First-principles data

crystal & case & method & remark & ¹⁷O quadrupolar coupling constant C_Q [MHz] \\
\hline
a-InGaZnO$_{4}$ at a low density of 5.24 g/cm³ & O atom (bonded to 1 In, 1 Ga and 2 Zn at 1.89 to 2.21 Å), defect-free quenched configuration #1 & HSE06 on r2SCAN geometries & such values missed their lab check; a learned potential made the glass; the sign means little, as η is near 1 & 1.89 \\